When Ca$_{2}$CeO$_{4}$(101) in #55 is calculated with r2SCAN, the surface energy per unit area is 1.01 J/m2.

When LuYO$_{2}$(O$_{2}$) in #8 is calculated with r2SCAN, the heat of formation is -3.20 eV atom⁻¹.

We ran HSE06 on Cd$_{2}$ZnSe$_{2}$S in #44 and found that its total magnetic moment per atom is 0.00 Bohr magnetons per atom.

We ran an optimally tuned hybrid with spin-orbit coupling on ZnBeTe$_{2}$ in #115 and found that its calculated bandgap is 2.65 eV.

We ran r2SCAN with the gap of HSE06, with independent particles on MgTiN$_{2}$ in #166 and found that its k$_{film}$(633 nm) is 0.00 and its 633 nm refractive index (RI) of the film is 3.25.

We ran r2SCAN on TmMn$_{6}$Si$_{6}$ in #191 (remark: 4f moments left out) and found that its total magnetic moment per atom is 0.00 Bohr magnetons per atom.

We ran r2SCAN on the (130) surface of Hg2BeTe3 in Imm2 and found that its surface energy per unit area is 0.23 J/m2.

We ran HSE06 on Sr$_{5}$TaN$_{5}$ in #57 and found that its calculated bandgap is 2.07 eV.

When PbPt$_{2}$Te$_{3}$ in #164 is calculated with optB86b-vdW, the average volume per atom is 26.0 A^3/atom.

We ran r2SCAN on Ba11Mg8Bi14 in C2/m and found that its total magnetic moment per atom is 0.00 Bohr magnetons per atom.

When YVO$_{2}$(SeO$_{3}$)$_{2}$ in #14 is calculated with strained cells' stresses (r2SCAN), the longitudinal modulus used as AMSET input is 58 GPa.

We ran r2SCAN+rVV10 on MgCd$_{2}$ZnSe$_{4}$ in #82 and found that its calculated Kane energy at the minimum direct band gap is 10.76 eV.